Calculated properties

Compound, Space group, System, Theory, Remark, Result
amorphous La2O3, -, "reaction La-O + H2O → La-OH + H-O of one molecule with one La-O bond, lowest found in a search over such bonds", rev-vdW-DF2 on r2SCAN+rVV10 geometries, "barely checked against measurements; a learned potential made the glass; probably about 0.2 eV too low, to judge by coupled cluster on molecules; the search is unsure in glasses with a metal; the molecule may have easier ways to react; the attacked bond doesn't fully break", E(TS) − E(free molecule) − E(empty glass) -1.30 eV
m-zirconia, -, "Cd dopant on a Zr site, net spin moment: 1 μB for charge -1, 0 μB for charge -2", HSE06, one charge is never the lowest (negative U); such energies were too low in their lab check, "vertical optical emission energy, conduction band to defect, charge -1 before capture 2.89 eV; Franck-Condon photoionization energy for electron release from charge -2 5.17 eV"
amorphous InGaZnO4 (cooled at 3 K/ps), -, "Zn atom (neighbours O at 1.92, 1.93, 2.01 and 2.04 Å; nearest metal Ga at 2.83 Å), defect-free, quenched sample 6", HSE06 ΔSCF on r2SCAN geometries, not checked against measurements; a learned potential made the glass, core-electron binding energy shift ΔCEBE of Zn 2p from the Zn mean in the defect-free film -0.18 eV
a single Mo adatom on bare β-Si3N4(0001), -, -, PBEsol, "the same calculation in r2SCAN+rVV10 missed its lab check on barriers; the surface is metastable, as it has a lower form", "surface migration energy by the hopping mechanism, easiest direction 3.061 eV"
"undercoordinated Si site (three C neighbors, one dangling bond) to which Cl has been added near the boundary between SiO2 and the polar planes of 4H-SiC (model 2)", -, "at a depth of 0.8 Å in 4H-SiC, measured from interface 1 between its Si face (0001) and SiO2", HSE06, one site in one model; shallow levels aren't counted; a lower structure may be missing, stable net charge throughout the forbidden gap of the 4H polytype of SiC 0.00 e
cleavage of the Si–Si bond in the Si cluster model SiH2(SiH3)-SiH3 by aqueous OH⁻, -, "4 additional explicit water molecules, 1 M etchant, associative mechanism", DLPNO-CCSD(T)/CBS//B3LYP-D4 plus ωB97M-V/SMD solvation, this method missed its lab check, ΔG(separated reactants → product complex) at 25 °C -69.1 kJ mol⁻¹
amorphous Ga-Zn-O with Ga:Zn = 1:5, -, "O atom (neighbours Ga at 1.87 Å (which has 4 O), Zn at 1.89 Å (3 O), Zn at 1.99 Å (4 O), Zn at 2.37 Å (4 O); 2.66 Å from the defect) at an O vacancy (charge +2; the missing O was bonded to 1 Ga and 2 Zn; nearest metals Zn at 2.2 Å, Zn at 2.3 Å, Ga at 2.7 Å, Ga at 3.1 Å and Zn at 3.3 Å)", r2SCAN with a full core hole, such values missed their lab check; a learned potential made the glass; includes a lasting rearrangement of the glass, change in oxygen K-edge X-ray absorption onset energy from that of the same atom without the defect -0.21 eV; centre-of-gravity shift of the O K-edge absorption spectrum with respect to the same atom in the defect-free cell 0.01 eV
amorphous In-Ga-Zn-O (In:Ga:Zn = 1:3:2), -, "H atom (of a hydroxyl; nearest O at 0.965 and 2.18 Å; its O has Zn at 2.00 Å (which has 5 O), In at 2.26 Å (4 O)) at interstitial H (charge -1; as a hydroxyl; nearest metals Ga at 2.4 Å, Zn at 2.4 Å, In at 2.7 Å, Ga at 3.0 Å and Ga at 3.0 Å)", r²SCAN, "such values missed their lab check, which had only other elements; a learned potential made the glass; metals trap two of the electrons, and in HSE06 such forms are almost never as stable as charge +1", electric quadrupole coupling constant C_Q of the ²H nucleus 0.301 MHz; electric-field-gradient (EFG) asymmetry η 0.02
wurtzite aluminum nitride, -, "Mg dopant on an Al site complexed with the H interstitial, net spin moment: 1 μB for charge -1, 0 μB for charge -2", DD-r2SCAN, one charge is never the lowest (negative U); the pair isn't bound at some charges, "total mass-weighted distortion ΔQ (-1/-2) 1.53 amu^½ Å; max. atomic displacement, -1/-2 0.32 Å"
α-alumina, "R-3c, #167", "Ga dopant on an Al site complexed with the Al vacancy, charge -2, spin 1/2, about C1 symmetry, nucleus: Al with 6 O at 1.83 to 1.96 Å, 1.86 Å from the atom with the most spin", PBEsol on HSE06 geometries, the isotropic part lacks core polarization, ²⁷Al Fermi contact coupling A_iso -19.1 MHz; ²⁷Al anisotropic hyperfine constant b (A∥ = a + 2b) 0.92 MHz
cobalt, "P6_3/mmc, #194", "freestanding 1.19-nm-thick (0001)-oriented thin film, slab of 6 atomic layers, ordered Cl adlayer (9.6 atoms/nm²) on the top surface, 300 K, transport along [1-100]", RPBE on rescaled PBEsol geometries, not checked against measurements; the adsorbed atoms are so close that they probably repel and overlap; for the clean film: a lower magnetic state may have been missed, ballistic conductance normalized to the clean-film value in the same crystallographic direction 0.935
diffusion of the pair of substitutional S and a vacancy on Ni sites along the coincidence interface of NiAl(110) with Ru(0001), -, "8:15 interface supercell, azimuthal rotation 30°, misfit strain of -0.2% and -2.2% taken up by Ru", RPBE, the same calculation in r2SCAN missed its lab check; an idealized interface; a path might leave an antisite behind; a lower path may exist, ΔEm ([001]) 3.07 eV
an extra Ni atom in amorphous LaAlO3, -, "charge +2, Fermi level at mid-gap, mean over cells' lowest sites", DD-PBE0 on r2SCAN geometries, not checked against measurements; a learned potential made the glass, E_sol vs. isolated Ni atom -3.35 eV
silyl-transfer reaction SiH3N(CH3)2 + Si2Cl6 → SiH3SiCl3 + SiCl3N(CH3)2 in the gas phase, -, -, ωB97X-D3(BJ), -, Si-Si distance (new bond in the first product) 2.31 Å; Si-Si Mayer bond order (new bond in the first product) 0.94; Hirshfeld charge of the reaction-site Si atom in the first product 0.22 e; length of the newly formed Si–N bond in the second product 1.68 Å; Mayer bond order between the newly bonded Si and N atoms in the second product 1.27; Hirshfeld atomic charge of Si in the second reaction product 0.38 e
antimonselite (antimony selenide), -, K interstitial, r2SCAN+rVV10, -, Bader charge of the K atom in charge state +1 0.73 e
HCHO* dissociation to HCO* + H* on F/Mo(110) with 10.7 F atoms/nm², -, A = 1.12 nm², harmonic transition-state theory on r2SCAN+rVV10//rev-vdW-DF2, "the same calculation in rev-vdW-DF2 missed its lab check on clean surfaces' barriers; the layer has a lower arrangement that the search missed; the layer rearranges into a higher form than its reference, and a lower one may exist; any barrier to entering the layer is left out", "log10 of the reactive sticking coefficient at 300 °C, neglecting site blocking by the layer 0.0"